Computed values

Formula & Space group & System & Theory & Remark & E$_{surf}$ [J/m²] \\
\hline
CaY$_7$Ag$_2$Si$_6$As$_4$ & R3m & (10$\bar{1}$1) slab & r2SCAN meta-GGA & - & 1.17 \\
KBaHfWO$_5$N & Imm2 & (110) slab & r2SCAN meta-GGA & - & 1.21 \\
wurtzite-derived beryllium silicon nitride & - & (010) slab & r2SCAN meta-GGA & - & 2.56 \\
Sc$_2$WC$_2$ & C2/c & (11$\bar{1}$) slab & r2SCAN meta-GGA & - & 2.16 \\
Sc$_5$MgCu$_4$ & P4/m & (211) slab & r2SCAN meta-GGA & - & 1.40 \\
Ag$_2$Cd$_2$AlV$_3$O$_{12}$ & Cc & (11$\bar{1}$) slab & DFT (PBEsol) & perhaps lowered by a distortion & 0.60 \\
Li$_7$Ti$_{16}$N$_{24}$ & Cmmm & (010) slab & r2SCAN meta-GGA & - & 1.07 \\
TaNb & P4/nmm & (110) surface & r2SCAN meta-GGA & - & 2.38 \\
BiIn$_2$O$_3$F$_3$ & P2$_1$/c & (010) slab & r²SCAN+rVV10 & - & 0.76 \\
Cu$_{13}$Be$_3$Ge$_2$ & P$\bar{6}$m2 & (10$\bar{1}$0) slab & r2SCAN meta-GGA & - & 1.17 \\
Cu$_3$O$_4$ & C2/m & (100) slab & r²SCAN+U+rVV10 & perhaps lowered by a distortion & 0.64 \\
rhombohedral barium titanium oxide & - & (10$\bar{1}$0) slab & r2SCAN meta-GGA & - & 1.00 \\
ordered Zr$_{0.5}$Ti$_{0.5}$N & R$\bar{3}$m & (10$\bar{1}$7) slab & r2SCAN meta-GGA & - & 1.73 \\
Mg$_{13}$Al$_2$O$_{16}$ & C2/m & (111) slab & r2SCAN meta-GGA & may be polar & 1.29 \\
Bi$_2$GeTe$_4$ & R$\bar{3}$m & (0001) slab & r²SCAN+rVV10 & - & 0.15 \\
Be$_2$GeSi$_5$As$_4$ & Cm & (310) slab & r2SCAN meta-GGA & - & 1.01 \\
CuZn$_{23}$O$_{24}$ & C2/m & (101) slab & r2SCAN meta-GGA & - & 0.92 \\
Cs$_2$Ba$_4$CuZn$_4$Si$_{29}$ & I$\bar{4}$ & (101) slab & r2SCAN meta-GGA & - & 0.85 \\
As2Se2S & C2/m & (20-1) surface & r²SCAN+D4 & - & 0.28 \\
CoMnSnF6 & R3 & (01-15) surface & r2SCAN meta-GGA & - & 0.37 \\
Bi$_4$Mg$_3$Te$_9$ & C2/m & (310) slab & r²SCAN+rVV10 & - & 0.42 \\
Cd$_9$Zn$_2$InPTe$_{11}$ & P3m1 & (01$\bar{1}$1) slab & r2SCAN meta-GGA & may be polar & 0.37 \\
Ti$_3$VIr$_2$O & Fd$\bar{3}$m & (311) slab & DFT (PBEsol) & - & 2.56 \\
Lu2OsAl3 & R-3m & (12-32) surface & r2SCAN meta-GGA & - & 1.69 \\